{"formula": "(11-20)-oriented MgCdS2 surface", "sg": "P3m1, no. 156", "case": "4.1 Å slab", "xc": "GGA-PBEsol", "E_surf [J/m2]": 0.44}